{"formula": "(211)-oriented Na₃Sr₂Th₃F₁₈ surface", "sg": "I4̄3m", "xc": "r2SCAN", "γ_surf [J m-2]": 0.69}
{"formula": "OsPd8Au3Sn12", "sg": "P2/m", "case": "(010) surface", "xc": "r2SCAN", "γ_surf [J m-2]": 0.95}
{"formula": "(210)-oriented Ba₃GaO surface", "sg": "Pm3̄m", "xc": "r2SCAN", "remark": "perhaps lowered by a distortion", "γ_surf [J m-2]": 0.46}
{"formula": "Ni4Zn2AlGe", "sg": "P4/mmm", "case": "(112) surface, no spin", "xc": "r2SCAN", "γ_surf [J m-2]": 1.44}
{"formula": "(310)-oriented Na₅Bi₄S₉ surface", "sg": "I4/mmm", "xc": "r2SCAN+rVV10", "γ_surf [J m-2]": 0.43}
{"formula": "(110)-oriented FeNiSb₆ surface", "sg": "Pn3̄", "case": "no spin", "xc": "r2SCAN", "γ_surf [J m-2]": 0.91}
{"formula": "(011̄1)-oriented MgHfAs₂ surface", "sg": "P3m1", "xc": "r2SCAN", "γ_surf [J m-2]": 0.71}
{"formula": "(C6H10N2)Br2", "sg": "P-1", "case": "(10-1) surface", "xc": "r2SCAN+rVV10", "γ_surf [J m-2]": 0.17}
{"formula": "(235̄0)-oriented CuSiO₃ surface", "sg": "P6₃/m", "xc": "r2SCAN+U+rVV10", "remark": "perhaps lowered by a distortion", "γ_surf [J m-2]": 0.21}
{"formula": "(100)-oriented chalcopyrite BeSiSb₂ surface", "xc": "r2SCAN+rVV10", "γ_surf [J m-2]": 0.95}
{"formula": "(110)-oriented Cs₂NH₂ surface", "sg": "C2", "xc": "r2SCAN+rVV10", "γ_surf [J m-2]": 0.10}
{"formula": "Fe2Au3B", "sg": "P21/m", "case": "(001) surface", "xc": "r2SCAN", "γ_surf [J m-2]": 0.79}